Computed values

Al(CH3)3(ads) → Al(CH3)2(ads) + CH3(ads) on Mo(110) at an acac precoverage of 2.3 nm⁻², 1.75 nm² cell, acac: acetylacetonate by harmonic transition-state theory on rev-vdW-DF2 (remark: this method missed its lab check on clean surfaces' barriers; the layer has a lower arrangement that the search missed; may be too fast, as any rise to the separated fragments isn't counted) → base-10 logarithm of the forward reaction rate constant in s⁻¹ at 200 °C 11.4, base-10 logarithm of the forward reaction rate constant in s⁻¹ at 300 °C 11.7, base-10 logarithm of the forward reaction rate constant in s⁻¹ at 400 °C 12.0, base-10 logarithm of the reaction probability per incident gas molecule at 300 °C, if not blocked by the layer 0.0
the reaction Ru(C2H5)Cp(CO)2* + O* → Ru(C2H4)Cp(CO)2* + OH* on Ru(10-11) by harmonic transition-state theory on RPBE//rev-vdW-DF2 (remark: the barrier may be far too high, as the path may not begin at the reactant's lowest pose; only an estimate, as no saddle converged; further bonds break past the saddle) → log10 of the forward rate coefficient in s⁻¹ per surface site at 200 °C, for unit coverages of the reactants -1.2, log10 of the forward rate coefficient in s⁻¹ per surface site at 300 °C, for unit coverages of the reactants 1.2, log10 of the forward rate coefficient in s⁻¹ per surface site at 400 °C, for unit coverages of the reactants 3.0
reaction Ir(cod)(Cp)* → Ir(Cp)* + cod* on Ir(211) precovered with 5.5 H per nm², 1.82 nm² cell, cod: 1,5-cyclooctadiene by harmonic transition-state theory on optB88-vdW//rev-vdW-DF2 (remark: the same calculation in rev-vdW-DF2 missed its lab check on clean surfaces' barriers; an adsorbate's ring lies on the surface, and has nearly left its metal; the barrier may be far too high, as the path may not begin at the reactant's lowest pose; DFT didn't follow the whole path; may be too fast, as any rise to the separated fragments isn't counted) → base-10 logarithm of the forward reaction rate constant in s⁻¹ at 200 °C 1.4, base-10 logarithm of the forward reaction rate constant in s⁻¹ at 300 °C 4.0, base-10 logarithm of the forward reaction rate constant in s⁻¹ at 400 °C 5.8
reaction Rh(CH2CHCHCH2)(Cp)* → Rh(CH2CHCHCH2)* + (Cp)* on Rh(211) precovered with 11.2 H per nm², cell cross-section 1.78 nm^2 by harmonic transition-state theory on r2SCAN+rVV10//rev-vdW-DF2 (remark: the same calculation in rev-vdW-DF2 missed its lab check on clean surfaces' barriers; the slab's lower magnetic state isn't used; may be too fast, as any rise to the separated fragments isn't counted) → base-10 logarithm of the forward reaction rate constant in s⁻¹ at 200 °C 10.6, base-10 logarithm of the forward reaction rate constant in s⁻¹ at 300 °C 11.1, base-10 logarithm of the forward reaction rate constant in s⁻¹ at 400 °C 11.5, base-10 logarithm of the reaction probability per incident gas molecule at 300 °C, if not blocked by the layer 0.0